DFT results

RPBE run on ThCoSn (210) surface in Pnma, #62 finished: adsorption energy of intact N2 (RPBE) = -0.50 eV
PBE (216 sites) run on NV defect in diamond (charge state −1, back Ge) with strain components (−1.4, +0.6, −1) in percent finished: ZFS parameter D = 2169 MHz, Fermi contact hyperfine coupling a of ¹³C at C1 = 167 MHz, anisotropic component b of the hyperfine interaction with ¹³C at C1 = 25.8 MHz
r2SCAN run on NiS2 (010) surface in Pnnm, #58 finished: work function Φ = 4.9 eV
r2SCAN run on Ru5Ir3B4 in R3m, #160 finished: net magnetization = 0.0 Bohr magnetons per atom
r²SCAN+rVV10 run on TlF in P2_13, #198 finished: density = 9.10 g/cc, decomposition energy (negative if stable) = 30 meV atom⁻¹, E_coh = 3.48 eV atom⁻¹ [experiment: TlF (Pbcm): density = 8.23 g/cm³ (277 K), cohesive energy = 582 kJ/mol (heats of formation)]
r²SCAN+rVV10 run on AgAl5S8 in F-43m, #216 finished: net magnetization = 0.0 Bohr magnetons per atom
PBE with saddles run on polycrystalline Al containing 0.3% Y (grain size 200 nm, Σ5(100) twist boundaries) finished: intragranular solute concentration = 0.260 at%, energy of the segregated relative to the unsegregated state = -0.652 eV, base-10 logarithm of the lifetime in hours = -2.37
PBE run on neutral OV center in 3C-SiC with two Ge cap atoms under (+1.5, +1.5, −1.5)% strain finished: no-phonon line energy = 1.150 eV, HR factor S = 0.832, radiative lifetime = 41.7 ns, Stark dipole (z component) = -1.33 D
r2SCAN run on Ca3SbAs in Pnma, #62 finished: mean atomic volume = 30 Å³/atom
r²SCAN run on TiC on a 1.8 nm/0.7 nm HfO2/SiO2 gate dielectric (3 C in the O plane) finished: threshold voltage (Vt) = 0.437 V, decimal logarithm of the gate-oxide leakage current density = -4.57 A/cm², Qch/q = 3.81 10¹²/cm², effective workfunction = 4.64 eV
LDA run on NdOCl in P4/nmm, #129 (remark: 4f moments left out) finished: net magnetization = 0.0 Bohr magnetons per atom
HSE06 run on alpha-Hg3S2Cl2 finished: calculated Eg^dir = 3.14 eV [experiment: optical gap = 3.2 eV]